Fe2VAl (P4/mmm, No. 123) by PBEsol -> energy of formation -0.39 eV/atom
Li2NiFe2O5 (Cmcm, No. 63) by r²SCAN+U -> computed least direct gap 1.88 eV
B7Se2 (C2/m, No. 12) by HSE06 -> computed band gap 0.00 eV
RbTaS3 (Cmc21, No. 36) by r²SCAN+rVV10 -> net moment 0.00 μB/atom
KSe (P-62m) by r2SCAN -> density 2.82 g/cm³, energy above competing phases -35 meV/atom, cohesive energy 2.81 eV/atom
AcAlI (P-3m1) by rev-vdW-DF2 -> energy of formation -0.97 eV/atom
CdPtCl4 (P-42c, No. 112) by HSE06 -> computed least direct gap 2.44 eV
TlMn2FeSe4 (P2) by r2SCAN -> energy of formation -0.70 eV/atom
LiCu2Si (Fm-3m, No. 225) by PBE -> energy of formation -0.23 eV/atom
MnMoN2 (Pbcm) by r²SCAN, by a search for non-collinear orders -> net moment with spins free to turn 0.00 μB per formula unit
Pd2CuSn (Pmma) by r2SCAN -> net moment 0.00 μB/atom
BeB2O4 (P31, No. 144) by HSE06 -> computed band gap 9.61 eV
Sr2Mg(BO3)2 (C2/m) by r2SCAN -> energy of formation -3.05 eV/atom
orthorhombic I (Cmce, No. 64) by diffusion Monte Carlo on cohesion (with LDA's fixed nodes, against r²SCAN+rVV10) -> correction by diffusion Monte Carlo to the cohesive energy -0.17 eV per atom
LaCu2Ge2 (I4/mmm, No. 139) by r2SCAN -> net moment 0.00 μB/atom
CsBaAs (P4/nmm, No. 129) by r2SCAN -> net moment 0.00 μB/atom